Simulation summary

formula, system, theory, remark, gallium-71 quadrupolar coupling C_Q [MHz]
a-InGaZnO₄ (cooling rate 3 K/ps), "Ga atom (bonded to 4 O; 2.79 Å from the defect) at interstitial H (charge -1; as a hydroxyl; nearest metals Ga at 2.4 Å, Ga at 2.5 Å, Zn at 2.5 Å, Ga at 2.8 Å and In at 2.8 Å)", LAK on r²SCAN geometries, "such values missed their lab check; a learned potential made the glass; the structure isn't a minimum in HSE06; metals trap two of the electrons, and in HSE06 such forms are almost never as stable as charge +1; includes a lasting rearrangement of the glass", -18.8